* amorphous SiO2 surface bearing 4.1 OH groups per nm², reaction OH* + MeSO3H → O3SMe* + H2O (MeSO3H = methanesulfonic acid), 1.45 nm² supercell, gas pressure 10 Pa: transition-state theory on rev-vdW-DF2//r2SCAN+rVV10 (remark: this method missed its lab check on sticking probabilities; one patch of a glass that a learned potential made; the slab has a lower form) Arrhenius activation energy of the surface reaction starting from the adsorbed state at 250 °C 0.63 eV, log k (base 10, k in s⁻¹) for the surface reaction from the adsorbed state at 250 °C 4.9, log10 of the reverse rate constant in s⁻¹ at 250 °C 8.6, log10 of the reaction probability per impingement at T = 250 °C -2.9
* hydroxylated monoclinic ZrO2(-111), with 4.5 bridging OH per nm², reaction Ru(tmm)(CO)3 → Ru(tmm)(CO)2* + CO (Ru(tmm)(CO)3 = tricarbonyl(trimethylenemethane)ruthenium) at a full inhibitor layer of trimethoxy(propyl)silane (bound by Si(nPr)(OMe)3 + H* → SiC5H13O2* + CH4O; 2.3 per nm²), 1.33 nm² cell, gas at 10 Pa: transition-state theory on rev-vdW-DF2//r2SCAN+rVV10 (remark: not checked against measurements; from a constrained structure, not a true saddle; with estimated vibrations) log k (base 10, k in s⁻¹) for the surface reaction from the adsorbed state at 250 °C -41.1
* gas-phase dissociative electron attachment e⁻ + c-C4H2F6 → C4H2F5⁻ (SMILES F[C]1CC(F)(F)C1(F)F) + F, parent molecule: 1,1,2,2,3,3-hexafluorocyclobutane: B2GP-PLYP-D3(BJ)//ωB97X-D3(BJ) (remark: not checked against measurements) thermochemical threshold at 0 K 3.24 eV
* amorphous HfO2 with 6.7 OH per nm², reaction Hf(NMe2)4 → HfC8H24N4(H)* (in which the surface's O-H bond parts, with what it took from the surface in brackets; Hf(NMe2)4 = tetrakis(dimethylamido)hafnium) at a full inhibitor layer of hexanethiol (bound by HexSH + OH* → C6H13S* + H2O; 4.2 per nm²), 1.19 nm² cell: HSE06-D3(BJ)//r2SCAN+rVV10 (remark: not checked against measurements; one patch of a glass that a learned potential made; other bonds change too) adsorbed-product state energy with respect to the isolated reactants -0.28 eV
* wurtzite GaN with 6.25% Ca on the cation sublattice compensated by V_N on 2.08% of N sites, unstressed, disorder represented by a single Ga45Ca3N47 quasirandom cell: LDA (remark: the same calculation in HSE06 missed its lab check) calculated band gap (counting any defect levels) 0.98 eV
* hydroxylated (0001) face of hexagonal La2O3 at an areal OH density of 10.0 nm⁻², reaction O-H* + SiMe3(NMe2) → O-SiMe3* + HNMe2 (SiMe3(NMe2) = (dimethylamino)trimethylsilane), 1.20 nm² supercell, gas pressure 10 Pa: transition-state theory on ωB97M-V//r2SCAN+rVV10 (remark: r2SCAN+rVV10 missed its lab check on sticking probabilities; the slab has a lower form; the surface has many forms, and lower ones may exist) Arrhenius activation energy of the surface reaction starting from the adsorbed state at 250 °C 1.03 eV, log k (base 10, k in s⁻¹) for the surface reaction from the adsorbed state at 250 °C 0.8, log10 of the reverse rate constant in s⁻¹ at 250 °C -8.9, log10 of the reaction probability per impingement at T = 250 °C -10.7
* interstitial hydrogen in amorphous indium gallium oxide (In:Ga = 3:1): HSE06 (relaxed in HSE06) (remark: a learned potential made the glass; not checked against measurements; the RPA puts such levels lower in energy; some of its traps are shallow in r2SCAN, and may ionise in a larger cell) sample-to-sample standard deviation of the ε(+1/-1) charge transition level, each charge state at its most stable site 0.12 eV
* In-Ga-Zn oxide (amorphous, 1:2:1 metal atomic ratio), In atom (neighbours O at 2.14, 2.15, 2.17, 2.19, 2.34 and 2.36 Å; nearest metal Zn at 2.93 Å), pristine, quenched model 2: LAK ΔSCF on r2SCAN geometries (remark: not checked against measurements; a learned potential made the glass) core-electron binding energy shift ΔCEBE of In 3d from the In mean in the defect-free film 0.07 eV